Simulation summary

TaFeRuPt (Pmmm)
functional: r2SCAN meta-GGA
average QTAIM atomic volume of Ta: 12.5 Å3
average QTAIM atomic volume of Fe: 10.9 Å3
average QTAIM atomic volume of Ru: 16.0 Å3
average QTAIM atomic volume of Pt: 18.7 Å3

La5Pt2Bi (I4/mcm)
functional: r2SCAN meta-GGA
average QTAIM atomic volume of La: 26.4 Å3
average QTAIM atomic volume of Pt: 33.5 Å3
average QTAIM atomic volume of Bi: 45.0 Å3

C12H24CdN10O10 (P-1)
functional: r2SCAN+rVV10
average QTAIM atomic volume of Cd: 14.7 Å3
average QTAIM atomic volume of C: 6.9 Å3
average QTAIM atomic volume of O: 17.7 Å3
average QTAIM atomic volume of N: 12.3 Å3
average QTAIM atomic volume of H: 3.8 Å3

V5Cr4Rh (P4/mmm)
functional: r2SCAN meta-GGA
average QTAIM atomic volume of V: 11.1 Å3
average QTAIM atomic volume of Cr: 13.7 Å3
average QTAIM atomic volume of Rh: 18.1 Å3

ScMgCoPt (F-43m)
functional: r2SCAN meta-GGA
average QTAIM atomic volume of Sc: 10.1 Å3
average QTAIM atomic volume of Mg: 5.4 Å3
average QTAIM atomic volume of Co: 18.6 Å3
average QTAIM atomic volume of Pt: 29.4 Å3

V3Ru (Fm-3m)
functional: r2SCAN meta-GGA
average QTAIM atomic volume of V: 10.8 Å3
average QTAIM atomic volume of Ru: 20.0 Å3

CaYGa2 (P4/mmm)
functional: r2SCAN meta-GGA
average QTAIM atomic volume of Ca: 14.6 Å3
average QTAIM atomic volume of Y: 17.4 Å3
average QTAIM atomic volume of Ga: 30.9 Å3

NiAu7Zn4 (P-1)
functional: r2SCAN meta-GGA
average QTAIM atomic volume of Ni: 11.6 Å3
average QTAIM atomic volume of Au: 19.2 Å3
average QTAIM atomic volume of Zn: 11.7 Å3

C16H13BBrNO2 (P2_1)
functional: r2SCAN+rVV10
average QTAIM atomic volume of C: 10.1 Å3
average QTAIM atomic volume of H: 6.6 Å3
average QTAIM atomic volume of B: 2.1 Å3
average QTAIM atomic volume of O: 15.9 Å3
average QTAIM atomic volume of N: 17.6 Å3
average QTAIM atomic volume of Br: 35.4 Å3

Cs2BaV3F12 (C2/m)
functional: r2SCAN+U
average QTAIM atomic volume of Cs: 36.0 Å3
average QTAIM atomic volume of Ba: 23.7 Å3
average QTAIM atomic volume of V: 8.5 Å3
average QTAIM atomic volume of F: 15.1 Å3

Sc6MgIr5 (Immm)
functional: r2SCAN meta-GGA
average QTAIM atomic volume of Sc: 10.1 Å3
average QTAIM atomic volume of Mg: 6.5 Å3
average QTAIM atomic volume of Ir: 27.7 Å3

YV6Ge6 (Immm)
functional: r2SCAN meta-GGA
average QTAIM atomic volume of Y: 14.2 Å3
average QTAIM atomic volume of V: 11.5 Å3
average QTAIM atomic volume of Ge: 19.3 Å3

VCrGeC (P-3m1)
functional: r2SCAN meta-GGA
average QTAIM atomic volume of V: 9.0 Å3
average QTAIM atomic volume of Cr: 9.3 Å3
average QTAIM atomic volume of Ge: 18.6 Å3
average QTAIM atomic volume of C: 10.6 Å3

K3P6N11 (P4_132)
functional: r2SCAN meta-GGA
average QTAIM atomic volume of K: 21.7 Å3
average QTAIM atomic volume of P: 3.4 Å3
average QTAIM atomic volume of N: 17.6 Å3

Na3Th(PO4)(P2O7) (P-1)
functional: r2SCAN meta-GGA
average QTAIM atomic volume of Na: 9.1 Å3
average QTAIM atomic volume of Th: 16.7 Å3
average QTAIM atomic volume of P: 2.8 Å3
average QTAIM atomic volume of O: 15.9 Å3

SnGeMoO6 (P4_2nm)
functional: r2SCAN meta-GGA
average QTAIM atomic volume of Sn: 9.8 Å3
average QTAIM atomic volume of Ge: 6.3 Å3
average QTAIM atomic volume of Mo: 10.5 Å3
average QTAIM atomic volume of O: 12.0 Å3

Ca2AuZn3Al4 (P-4m2)
functional: r2SCAN meta-GGA
average QTAIM atomic volume of Ca: 14.4 Å3
average QTAIM atomic volume of Au: 31.5 Å3
average QTAIM atomic volume of Zn: 25.2 Å3
average QTAIM atomic volume of Al: 14.5 Å3

Sr3Tl2Pb (Cmmm)
functional: r2SCAN meta-GGA
average QTAIM atomic volume of Sr: 22.0 Å3
average QTAIM atomic volume of Tl: 44.4 Å3
average QTAIM atomic volume of Pb: 49.0 Å3

Ta3VMo (C2/m)
functional: r2SCAN meta-GGA
average QTAIM atomic volume of Ta: 17.5 Å3
average QTAIM atomic volume of V: 12.6 Å3
average QTAIM atomic volume of Mo: 18.6 Å3

Li3MnO4 (Pmn2_1)
functional: r2SCAN+U
average QTAIM atomic volume of Li: 3.0 Å3
average QTAIM atomic volume of Mn: 7.5 Å3
average QTAIM atomic volume of O: 16.5 Å3

L10 PdCd
functional: r2SCAN meta-GGA
average QTAIM atomic volume of Pd: 18.0 Å3
average QTAIM atomic volume of Cd: 15.8 Å3

Hf4CoSi (P4/mcc)
functional: r2SCAN meta-GGA
average QTAIM atomic volume of Hf: 17.5 Å3
average QTAIM atomic volume of Co: 18.3 Å3
average QTAIM atomic volume of Si: 21.1 Å3

CoCu3Be4 (P4/mmm)
functional: r2SCAN meta-GGA
average QTAIM atomic volume of Co: 17.1 Å3
average QTAIM atomic volume of Cu: 15.8 Å3
average QTAIM atomic volume of Be: 2.4 Å3

C9H11ClN4 (P-1)
functional: r2SCAN+rVV10
average QTAIM atomic volume of C: 8.3 Å3
average QTAIM atomic volume of H: 6.7 Å3
average QTAIM atomic volume of N: 16.0 Å3
average QTAIM atomic volume of Cl: 30.0 Å3

C11H11AgN2O3S (P-1)
functional: r2SCAN+rVV10
average QTAIM atomic volume of Ag: 20.7 Å3
average QTAIM atomic volume of C: 10.1 Å3
average QTAIM atomic volume of O: 17.0 Å3
average QTAIM atomic volume of N: 12.5 Å3
average QTAIM atomic volume of H: 6.2 Å3
average QTAIM atomic volume of S: 5.0 Å3

Y3MgRh2 (P4/mmm)
functional: r2SCAN meta-GGA
average QTAIM atomic volume of Y: 17.0 Å3
average QTAIM atomic volume of Mg: 27.1 Å3
average QTAIM atomic volume of Rh: 28.8 Å3

SrZn2Si2 (I4/mmm)
functional: r2SCAN meta-GGA
average QTAIM atomic volume of Sr: 18.0 Å3
average QTAIM atomic volume of Zn: 16.2 Å3
average QTAIM atomic volume of Si: 22.3 Å3

Rb2NaNpS4 (P2/m)
functional: r2SCAN+rVV10
average QTAIM atomic volume of Rb: 27.7 Å3
average QTAIM atomic volume of Na: 9.2 Å3
average QTAIM atomic volume of Np: 18.7 Å3
average QTAIM atomic volume of S: 33.5 Å3

Y4IrSn3 (Pmm2)
functional: r2SCAN meta-GGA
average QTAIM atomic volume of Y: 17.4 Å3
average QTAIM atomic volume of Ir: 34.2 Å3
average QTAIM atomic volume of Sn: 35.0 Å3

Ba2AsAt (R-3m)
functional: r2SCAN+rVV10
average QTAIM atomic volume of Ba: 30.8 Å3
average QTAIM atomic volume of As: 48.5 Å3
average QTAIM atomic volume of At: 59.8 Å3

Ag3Zn6Al (P2_1/m)
functional: r2SCAN meta-GGA
average QTAIM atomic volume of Ag: 18.0 Å3
average QTAIM atomic volume of Zn: 14.1 Å3
average QTAIM atomic volume of Al: 12.6 Å3

LaYW2C3 (Cm)
functional: r2SCAN meta-GGA
average QTAIM atomic volume of La: 20.1 Å3
average QTAIM atomic volume of Y: 14.8 Å3
average QTAIM atomic volume of W: 17.3 Å3
average QTAIM atomic volume of C: 13.5 Å3